Computed values

reaction Ir(acac)3* + H* → Ir(acac)2* + Hacac* on Al/Ir-terminated IrAl(110), Hacac: acetylacetone (enol), acac: acetylacetonate / harmonic transition-state theory on optB88-vdW//rev-vdW-DF2 (remark: the same calculation in rev-vdW-DF2 missed its lab check on barriers; the path may rise further; only an estimate, as no saddle converged) / log₁₀(k$_{1}$/s⁻¹), forward step, per site with θ = 1 for each adsorbed reactant, T = 200 °C: 0.3 / log₁₀(k$_{1}$/s⁻¹), forward step, per site with θ = 1 for each adsorbed reactant, T = 300 °C: 2.3 / log₁₀(k$_{1}$/s⁻¹), forward step, per site with θ = 1 for each adsorbed reactant, T = 400 °C: 3.7 / log10 k$_{b}$ (s⁻¹ per site, unit coverages) at 300 °C: -8.9
Al$_{3}$Sc (scandium trialuminide) (Pm$\bar{3}$m), argon interstitial migration, at rest Ar takes a site of Al and pushes that atom out / RPBE on rescaled r2SCAN geometries (remark: not checked against measurements; the small cell strains the interstitial, raising its energy) / 3D migration energy barrier E$_{m}$ without zero-point correction: 1.91 eV / migration energy E$_{m}$ for three-dimensional diffusion including r2SCAN ZPE: 1.92 eV
otherwise H-covered Si(110), band of the symmetric N-H stretch of NH2 bonded to Si (one mode per cell) at the reacting site after the step NH3(g) → NH2* + H* (at two bonded surface atoms (bare Si and bare Si)), 1.3 nm² cell / PBEsol (remark: the product may have lower forms) / band position (harmonic approximation): 3394 cm^-1
gaseous carbonyl sulfide (COS), C atom (bonded to O and S), isolated molecule / RPBE ΔSCF on r2SCAN+rVV10 geometries / vacuum-referenced C 1s core-level binding energy calibrated against one experimental peak: 295.03 eV / C 1s CLS relative to C coordinated to 4 H in an isolated CH$_{4}$ molecule: 4.19 eV
Pca2₁ Hf$_{0.75}$Zr$_{0.25}$O$_{2}$ with 12.5% Al on cation sites, compensated by vacancies on 3.12% of O sites, stress-free, one quasi-random Hf21Zr7Al4O62 cell / r2SCAN+rVV10 / effective coordination number (ECN) of O: 3.1 / average bond distance of O to its bonded neighbors: 2.080 Å
Si substituting for Al at the metastable form of the coincidence interface of RuAl(110) with O-terminated α-quartz SiO2(0001), substituting for Al 2.7 Å from the interface plane, one solute atom per 1.26 nm², matched at 10:6 surface cells, rotated by 0°, SiO2 strained by 1.1% and -1% / r2SCAN (remark: not checked against measurements; an idealized interface, with no sites tried inside the SiO2; the partner has distorted; the clean interface may be only metastable; may not be fully relaxed; the host has moments that may be an artifact; the interface was relaxed in a higher electronic state) / ΔE$_{seg}$ from a substitutional site in bulk RuAl (negative = attractive): 0.14 eV
amorphous oxide with a metal composition of In:Ga:Zn = 3:1:2, In atom (with a share of the trapped electrons; neighbours O at 2.09, 2.17, 2.31, 2.42 and 2.45 Å; nearest metal In at 3.03 Å; 1.65 Å from the defect) at an O vacancy (charge 0; the missing O was bonded to 2 In and 1 Ga; nearest metals In at 1.5 Å, In at 1.6 Å, Ga at 2.9 Å, Ga at 3.1 Å and In at 3.4 Å) / HSE06 on r2SCAN geometries (remark: such values missed their lab check, which had only other elements; a learned potential made the glass; it may ionize in a larger cell; includes a lasting rearrangement of the glass; the sign means little, as η is near 1) / ¹¹⁵In quadrupolar coupling constant C_Q: -257 MHz / electric-field-gradient (EFG) asymmetry η: 0.85
bare alpha-Al$_{2}$O$_{3}$(0001), reaction Al(acnac)* + Hacnac(g) → Al(acnac)2* + H* (on O) (acnac = 4-iminopent-2-en-2-olate) at a top Al atom (originally bonded to 3 O), 1.37 nm² cell / HSE06-D3(BJ)//r2SCAN+rVV10 (remark: not checked against measurements; a state may be metastable; crowded by its periodic images) / ΔE$_{uptake}$ of the ligand: -2.64 eV
TiCl4 adsorbed on GaN(0001), with OH on three in four of the top Ga atoms and H2O on the rest, coverage 0.95 per nm², intact / r2SCAN+rVV10 (remark: partly dissociated, with a bond stretched by over 18%; the slab has an unscreened polarization field; the surface is metastable, as it has a lower form; a bond of the surface opens) / Bader charge on the adsorbate (net, positive for electron loss): -0.34 e / adsorption-induced vacuum level shift: 0.94 eV
magnesium- and silicon-codoped wurtzite AlN, with 8.33% and 8.33% of cation sites occupied, respectively, (0001) film at -2% biaxial strain, one quasi-random Al40Mg4Si4N48 cell, single domain / r2SCAN+rVV10 / clamped-ion piezoelectric coefficient e33: -0.51 C/m2 / e33 (internal-strain contribution): 1.65 C/m2 / unrelaxed-ion elastic constant C33: 514 GPa
amorphous Ta2O5 with 4.7 OH per nm², dicarbonyl(cyclopentadienyl)(ethyl)ruthenium adsorbed, 1.27 nm² cell / transition-state theory on HSE06-D3(BJ)//r2SCAN+rVV10 (remark: not checked against measurements; one patch of a glass that a learned potential made; the slab has a lower form) / k$_{B}$ T² d ln k$_{des}$/dT for molecular desorption at 250 °C: 1.23 eV / log10 of the rate constant for non-dissociative desorption in s⁻¹ at 150 °C: 3.7 / log10 of the rate constant for non-dissociative desorption in s⁻¹ at 250 °C: 6.5 / log10 of the rate constant for non-dissociative desorption in s⁻¹ at 350 °C: 8.4 / log10 of the rate constant for non-dissociative desorption in s⁻¹ at 450 °C: 9.7
F-covered amorphous HfO$_{2}$ (6.7 F atoms/nm²), etch step *HfF5 + *O + HF(g) + HF(g) → *HfF5-F + *O-H + HF(g) (HF splitting its H-F bond over HfF5 and O, with a second HF as the proton's relay), at a site where one Hf atom starts bonded to F at 1.89, F at 2.06, F at 2.09, F at 2.15, F at 2.16, O at 1.96 Å, 1.19 nm² cell / rev-vdW-DF2//r2SCAN+rVV10 (remark: not checked against measurements; a better way to the gas may need less; one patch of a glass that a learned potential made; one site of one small amorphous model; the barrier may be largely the molecule's release from another site; the surface is metastable, as it has a lower form) / effective activation energy E$_{a}$,eff (largest uphill climb from any state to a later one, desorption included): 0.89 eV
removal of one neutral oxygen atom from ReO$_{2}$⁺ in vacuum to leave ReO⁺ / ωB97M-V//ωB97X-D3(BJ) (remark: not checked against measurements; a ground state's spin is unsure) / energy of dissociation at 0 K: 5.82 eV
magnesium- and zirconium-codoped wurtzite Al$_{0.75}$Sc$_{0.25}$N, with 8.33% and 8.33% of cation sites occupied, respectively, stress-free, one quasi-random Al28Sc12Zr4Mg4N48 cell / HSE06 (remark: not checked against measurements) / a-axis length: 3.303 Å / c-axis lattice parameter: 4.992 Å
bare Ru(0001), surface Ru atom (bonded to H and 9 Ru, and to C of the adsorbate; level with the adsorbate-free surface's top heavy atom) beside reacted thiophene (rearranged), coverage 0.99 per nm² / r2SCAN on r2SCAN+rVV10 geometries (remark: other products may be lower) / Q$_{Bader}$ of Ru (ground state): 0.06 e / Ru Bader charge (core-hole state, incl. hole charge): -0.22 e
alpha-quartz germanium dioxide, germanium-site vacancy, charge 0, atom: O with 2 O at 1.42 to 1.48 Å, part of the defect / r2SCAN / QTAIM atomic charge of O in the ground state: -0.05 e / change in O Bader charge relative to the perfect crystal: 1.21 e